Computed values

Ag3AsSe4 [I-42m]
functional: r²SCAN+rVV10
Re(ε) at 633 nm: 7.3
Im(ε) at 633 nm: 2.8

HfZr2Pd4Sb4 [I-42m]
functional: r2SCAN
band gap pressure coefficient: 16.6 meV/GPa
calculated band gap volume deformation potential: -1.86 eV
calculated volume deformation potential of the minimum direct band gap: -0.84 eV
bulk modulus B: 112 GPa